Computed values

* Tb5Te6(010) [C2/m]: r²SCAN+rVV10 WF 3.22 eV
* Sr3In2Ge [Cmcm]: r²SCAN elastic shear modulus 23 GPa, E-modulus 56 GPa
* Mg2GaPN4 [Pc], temperature: 300: r²SCAN largest principal value of the r2SCAN BTE lattice thermal conductivity tensor at 300 K 43.65 W/mK, κ_L (avg., isotopically pure, 300 K, r2SCAN-BTE) 42.05 W/mK, 4-phonon to total scattering rate ratio for heat-carrying modes (phonon BTE, r2SCAN, 300 K) 1.8 %, phonon mean-free-path at a normalised accumulated thermal conductivity of 0.5 at 300 K (Peierls–Boltzmann equation, r²SCAN) 214.9 nm, κ_ph,a (300 K, r2SCAN BTE) 41.15 W/mK, b-axis κ_l at T = 300 K obtained by solving the BTE with the r²SCAN functional 37.95 W/mK
* Ca2AlO4 [I4/mmm]: r²SCAN max. atomic moment 0.25 μ_B, μ_0M 0.15 T, Fermi-level spin polarization magnitude 96 %, energy by which FM order is favored over the best competing order 10 meV per magnetic atom
* pseudobrookite Sc2TiO5: r²SCAN, of the electrons alone, at long wavelengths n_max − n_min 0.065, optical index n 2.107
* pseudowollastonite (calcium metasilicate) [C2/c]: r²SCAN+rVV10 wavenumber of the lowest optical phonon at the Γ point 75 cm⁻¹, max. Gamma-point phonon frequency (incl. LO/TO splitting) 1176 cm⁻¹
* AgHg2GaS4 [Pmn21]: r²SCAN+rVV10 E_form -0.41 eV atom⁻¹
* kesterite Cu2BeSnSe4: perturbation theory (r²SCAN) high-frequency dielectric constant used as input to AMSET 11.0